First-principles data

crystal & space group & method & volume [Å³/atom] \\
\hline
YMo$_2$ & Fd$\bar{3}$m & DFT (r2SCAN) & 20 \\
NiSbP & P2$_1$/c & DFT (r2SCAN) & 17 \\
Tc(CO)$_3$(OH)·H$_2$O & I$\bar{4}$ & r2SCAN+rVV10 & 12 \\
RbCr$_2$Cl$_6$ & P$\bar{3}$1m & r2SCAN+U+rVV10 & 28 \\
Tl$_3$MoO$_3$F$_3$ & R3 & DFT (r2SCAN) & 18 \\
Sc3Ir2Si4 & C2/m & DFT (r2SCAN) & 16 \\
FeNi$_9$Ge$_2$ & P4/mmm & DFT (r2SCAN) & 11 \\
KBaNpO$_4$ & I4mm & r2SCAN+U & 18 \\
YIr$_3$Al$_2$ & P6/mmm & DFT (r2SCAN) & 17 \\
KTlMn2Cl6 & C2/c & r2SCAN+U+rVV10 & 29 \\
BaGeMoO$_5$ & C2/c & r2SCAN+U & 14 \\
LiTlCeSe$_3$ & P2$_1$/m & r2SCAN+rVV10 & 28 \\